Calculated properties

HSE03 gives SrZn2O3 [Immm] a calculated direct gap Eg,dir of 3.350 eV. rev-vdW-DF2 gives La2AgSn [Fm-3m, no. 225] an electronic DOS in a window of about ±0.2 eV centered on the Fermi energy of 0.885 states/eV per atom and an average electron speed at the Fermi level of 2.455 10⁵ m/s. HSE06 predicts that FrRb2Ag3As2 [R-3m, no. 166] (on the lattice of FrRb2Ag3P2) has a calculated bandgap of 1.83 eV. WC predicts that RhNiHg2 [P4/mmm] (on the lattice of RhNiZn2) has an electronic DOS in a window of about ±0.2 eV centered on the Fermi energy of 0.271 states/eV per atom, an average electron speed at the Fermi level of 6.653 10⁵ m/s and a maximum site-projected spin moment of 0.000 μ_B. TASK gives Ir3Au [R-3m] (+2% biaxial strain in the (0001) plane, other dimensions held) an electronic DOS in a window of about ±0.2 eV centered on the Fermi energy of 0.888 states/eV per atom and an average electron speed at the Fermi level of 5.475 10⁵ m/s. r²SCAN gives InGa4P3Sb2 [R3m] (+3% biaxial strain in the (0001) plane, other dimensions held) (remark: without LO-TO splitting) a highest Γ-point phonon frequency of 344 cm^-1. PET-MAD-S 1.6+D3(BJ) (machine-learned potential) predicts that BaNbBiO6 [P312, no. 149] has a cell volume per atom of 16.4 A^3/atom. LAK gives alpha′-Ag3In [Pm-3m, no. 221] (+1% uniaxial strain along [111], other dimensions held) an electronic DOS in a window of about ±0.2 eV centered on the Fermi energy of 0.318 states/eV per atom and an average electron speed at the Fermi level of 12.18 10⁵ m/s. GLLB-SC predicts that Y2H2Te3Se [Pm, no. 6] has an electron effective mass m* of 0.74 mₑ. HSE12s predicts that MgNi2Cu3 [P6/mmm, no. 191] has an elastic stiffness coefficient c44 of 47.72 GPa, an isotropic Poisson ratio (VRH) of 0.295, a longitudinal sound velocity vl (polycrystalline) of 5.152 km/s, a polycrystalline transverse sound velocity of 2.777 km/s and a Debye temperature derived from elastic moduli of 388.6 K. rVV10 predicts that TaO2At [Cmcm] has a formation enthalpy of -2.26 eV/atom. r²SCAN predicts that WFe3Si2 [P4/mmm] (+0.75% uniaxial strain along [100]) has a lowest ω_opt(Γ) (< 0 if imaginary) of 129.8 cm^-1.